{"formula": "pristine W(110)", "case": "HfCl4 adsorbed on a full inhibitor layer of ethanol (bound by EtOH → C2H5O* + ½ H2; 6.7 per nm²), less one molecule per cell,, 1.48 nm² slab cell, gas phase at 10 Pa", "xc": "transition-state theory on r2SCAN+rVV10", "remark": "not checked against measurements; it binds more strongly between the inhibitors; rates may be too high at low temperature; the reference layer relaxed to a lower form; with estimated vibrations", "log10(equilibrium coverage) of the molecularly adsorbed species at 250 °C, as a fraction of sites and with reactions neglected": -9.7}
{"formula": "non-crystalline Si3N4 with 4.3 surface NH2 and 4.3 surface NH per square nanometer", "case": "Mo(CO)6 adsorbed on a full inhibitor layer of 2,2,6,6-tetramethyl-3,5-heptanedione (enol) (bound by Hthd + NH2* → C11H19O2* + NH3; 1.7 per nm²), 1.16 nm² slab cell, gas phase at 10 Pa", "xc": "transition-state theory on HSE06-D3(BJ)//r2SCAN+rVV10", "remark": "not checked against measurements; one patch of a glass that a learned potential made; the slab has a lower form; with estimated vibrations", "log10(equilibrium coverage) of the molecularly adsorbed species at 250 °C, as a fraction of sites and with reactions neglected": -9.0}
{"formula": "pristine Cu(111)", "case": "HfCl4 adsorbed on a full inhibitor layer of trichloro(propyl)silane (bound by Si(nPr)Cl3 → SiC3H7Cl2* + Cl*; 2.0 per nm²), less one molecule per cell,, 1.48 nm² slab cell, gas phase at 10 Pa", "xc": "transition-state theory on optB88-vdW//r2SCAN+rVV10", "remark": "not checked against measurements; with estimated vibrations", "log10(equilibrium coverage) of the molecularly adsorbed species at 250 °C, as a fraction of sites and with reactions neglected": -1.4}
{"formula": "pristine Ru(0001)", "case": "trichloro(cyclopentadienyl)hafnium adsorbed on a full inhibitor layer of acetylacetone (enol) (bound by Hacac → C5H7O2* + ½ H2; 2.5 per nm²), less one molecule per cell,, 1.57 nm² slab cell, gas phase at 10 Pa", "xc": "transition-state theory on rev-vdW-DF2//r2SCAN+rVV10", "remark": "not checked against measurements; with estimated vibrations", "log10(equilibrium coverage) of the molecularly adsorbed species at 250 °C, as a fraction of sites and with reactions neglected": -5.1}
{"formula": "amorphous TiO2 surface with an OH density of 4.1 nm⁻²", "case": "bis(2,4-dimethylpentadienyl)ruthenium adsorbed, 1.46 nm² slab cell, gas phase at 10 Pa", "xc": "transition-state theory on rev-vdW-DF2//r2SCAN+rVV10", "remark": "not checked against measurements; one patch of a glass that a learned potential made", "log10(equilibrium coverage) of the molecularly adsorbed species at 250 °C, as a fraction of sites and with reactions neglected": -4.2}
{"formula": "pristine Mo(110)", "case": "bis(tert-butylimido)bis(dimethylamido)molybdenum adsorbed on a full inhibitor layer of aniline (bound by aniline → C6H6N* + ½ H2; 2.6 per nm²), less one molecule per cell,, 1.54 nm² slab cell, gas phase at 10 Pa", "xc": "transition-state theory on rev-vdW-DF2//r2SCAN+rVV10", "remark": "not checked against measurements; with estimated vibrations", "log10(equilibrium coverage) of the molecularly adsorbed species at 250 °C, as a fraction of sites and with reactions neglected": -8.0}
{"formula": "methylated a-SiO2 slab modeling SiOCH, bearing 2.8 Si-CH3 groups and 1.4 OH groups per nm²", "case": "H2 adsorbed on a full inhibitor layer of (diethylamino)trimethylsilane (bound by SiMe3(NEt2) + H* → SiC3H9* + C4H11N; 0.7 per nm²), 1.45 nm² slab cell, gas phase at 10 Pa", "xc": "transition-state theory on r2SCAN+rVV10", "remark": "this method missed its lab check on layers' densities and losses; one patch of a glass that a learned potential made; the slab may have a lower form", "log10(equilibrium coverage) of the molecularly adsorbed species at 250 °C, as a fraction of sites and with reactions neglected": -7.8}
{"formula": "amorphous HfO2 surface with an OH density of 6.7 nm⁻²", "case": "tetrakis(dimethylamido)hafnium adsorbed on a full inhibitor layer of benzenethiol (bound by PhSH + OH* → C6H5S* + H2O; 4.2 per nm²), less one molecule per cell,, 1.19 nm² slab cell, gas phase at 10 Pa", "xc": "transition-state theory on HSE06-D3(BJ)//r2SCAN+rVV10", "remark": "not checked against measurements; one patch of a glass that a learned potential made; with estimated vibrations", "log10(equilibrium coverage) of the molecularly adsorbed species at 250 °C, as a fraction of sites and with reactions neglected": -6.8}